Calculated properties

* the aqueous cleavage of the Mo-O bond of MoO2(OH)-OMoO2OH (a cluster model of MoO3) by HF, 3 further explicit waters, etchant at 1 mol/L, a path on which the metal first binds the new group: DLPNO-CCSD(T)/CBS//B3LYP-D4 plus ωB97M-V/SMD solvation (remark: this method missed its lab check; includes the metal's uptake of water; the metal may hold too few waters; forms with a further bridge, which can be much lower, were left out) Gibbs energy of the reactant complex relative to the separated reactants (25 °C) 2.3 kJ/mol, Gibbs energy of the second transition state relative to the separated reactants (Mo-O breaks and H transfer, 25 °C) 18.8 kJ/mol, Gibbs energy of the product complex relative to the separated reactants (25 °C) 3.9 kJ/mol
* initially bare Nb(110), after adsorbing 4.3 N per nm², reaction N(g) → N(surface), 0.92 nm² cell: RPBE//r2SCAN+rVV10 (remark: r2SCAN+rVV10 missed its lab check) mean reaction energy (from zero up to this coverage) -7.26 eV
* hexagonal La2O3 [P-3m1, no. 164], pair made of aluminum on the lanthanum site and aluminum on the lanthanum site (Al_La–Al_La), charge +1, spin 1/2, about C1 symmetry, nucleus: O with 5 La at 2.74 to 2.81 Å and 6 O at 2.96 to 3.14 Å, with the most spin: PBEsol on HSE06 geometries isotropic ¹⁷O hyperfine coupling a -21.0 MHz, axial ¹⁷O hyperfine coupling b (A∥ = a + 2b) -85.2 MHz, quadrupole coupling eQVzz/h of ¹⁷O -10.2 MHz, net spin on the atom (in its Voronoi cell) 0.611 electrons
* uncoated rutile-phase TiO2(110), ordered monolayer of the carboxylic acid C3H6O2 (R-COOH → RCOO* + H*, R = ethyl, H* on a surface anion), 3.49 molecules per square nanometre, with 2 in the computational cell: rev-vdW-DF2 (remark: not checked against measurements; sensitive to the slab's thickness; protons moved, so the layer isn't quite the equation's product) reaction energy per molecule (from the uncoated surface and the gas, negative if favourable) -1.73 eV, reaction energy per area (from the uncoated surface and the gas, negative if favourable) -6.0 eV/nm²
* (110) surface of silicon with every outermost atom terminated by a single hydrogen atom, etch step (*Si)(*SiH)SiF2 + HF(g) + HF(g) → (*Si)SiF3 + *SiH2 + HF(g) (HF breaking the Si-Si chain bond, with a second HF as the proton's relay; once the site has reacted with 1 HF), simulation cell of 1.25 nm²: r2SCAN+rVV10 (remark: its k-points omit Γ, so the gap may be too wide; other bonds change too) highest occupied level of the slab (after the step, with any gaseous product gone, relative to vacuum) -5.65 eV, lowest unoccupied level of the slab (after the step, with any gaseous product gone, relative to vacuum) -3.65 eV
* diffusion of Ge along the fcc Rh Σ5 (210)[001] symmetric tilt GB: DFT (r2SCAN) (remark: this method missed its lab check) activation energy including any defect formation (along [001]) 1.67 eV
* orthorhombic antipolar Hf0.5Zr0.5O2 (space group No. 61, Pbca) containing strontium on 3.12% and tantalum on 6.25% of its cation sites, zero pressure, one Zr15Hf14Ta2SrO64 SQS: r2SCAN+rVV10 mean Bader charge of Ta 3.04 e, mean Bader charge of Hf 2.73 e, mean Bader charge of Zr 2.69 e, mean Bader charge of Sr 1.59 e, mean Bader charge of O -1.35 e
* clean InP(110), reaction As(CH3)3(g) → As(CH3)2* + CH3* (dissociative adsorption; As(CH3)2 goes to the P atom and CH3 to the In atom) at two bonded surface atoms (bare In and bare P), 1.47 nm² cell: transition-state theory on HSE06-D3(BJ)//r2SCAN+rVV10 (remark: r2SCAN+rVV10 missed its lab check on barriers; a higher saddle may lie on the way; a lower path may exist) log10 of the rate of crossing the barrier in s⁻¹ (from the gas at 1 Torr, per free site, 400 °C) -8.9, log10 of the rate of crossing the barrier in s⁻¹ (from the gas at 1 Torr, per free site, 550 °C) -6.9, log10 of the rate of crossing the barrier in s⁻¹ (from the gas at 1 Torr, per free site, 700 °C) -5.5, log10 of the rate constant of crossing the barrier in s⁻¹ (from the adsorbed state, 400 °C) -6.9, log10 of the rate constant of crossing the barrier in s⁻¹ (from the adsorbed state, 550 °C) -3.2, log10 of the rate constant of crossing the barrier in s⁻¹ (from the adsorbed state, 700 °C) -0.6
* o-phase Hf0.5Zr0.5O2(100) on an amorphous SiO2 layer, O vacancy with added N (charge +3; spin moment 2 μB; 0.1 Å into the orthorhombic Hf0.5Zr0.5O2 from the interface; nearest its centre are N at 0.0 Å, O at 1.2 Å and Hf at 2.2 Å) in a stack: PBEsol on HSE06 geometries (remark: atoms' shifts narrowly missed their lab check; one small model of the interface; the alloy is an ordered stand-in; includes a wider rearrangement of the stack; atoms move off their sites) initial-state O 1s binding-energy shift caused by the defect (one atom 3.0 Å from the defect's centre, the 3rd highest in value of 3 sorts there) 0.64 eV, initial-state O 1s binding-energy shift caused by the defect (one atom 3.0 Å from the defect's centre, the 2nd highest in value of 3 sorts there) 0.71 eV, initial-state O 1s binding-energy shift caused by the defect (one atom 3.0 Å from the defect's centre, the highest in value of 3 sorts there) 1.15 eV, initial-state Si 2p binding-energy shift caused by the defect (one atom 3.1 Å from the defect's centre) 0.97 eV, initial-state O 1s binding-energy shift caused by the defect (one atom 3.1 Å from the defect's centre, the lower in value of 2 sorts there) 0.43 eV, initial-state O 1s binding-energy shift caused by the defect (one atom 3.1 Å from the defect's centre, the higher in value of 2 sorts there) 0.68 eV
* a-GeSe2, reaction Ge-Se + HCl → Ge-Cl + H-Se of one molecule with one Ge-Se bond, lowest of all such bonds tested: rev-vdW-DF2 on r2SCAN+rVV10 geometries (remark: barely checked against measurements; a learned potential made the glass; probably about 0.2 eV too low, to judge by coupled cluster on molecules) transition-state energy (relative to the free gas and the empty glass) 0.14 eV
* Zn_Hf point defect close to the interface of amorphous HfO2 on amorphous InGaZnO4, 8-coordinated site (all O) in amorphous HfO2, 0.5 Å away from interface 2: HISS (remark: one site in one model; involves a charge at which the stack's own anions bond to each other; not converged with the cell's size; the same calculation in HSE06 missed its lab check) effective correlation energy U (charge -1) -0.21 eV
* H_i near the a-HfO2/a-Al2O3 interface, in a-Al2O3 1.1 Å from interface 1, bound to 1 O at charge +1, to 1 Al + 1 Hf at charge -1, Fermi energy at the a-HfO2 valence-band edge, against the isolated H2 molecule: HISS (remark: one site in one model; its depth differs with its charge; not checked against measurements) formation energy (charge +1) -3.84 eV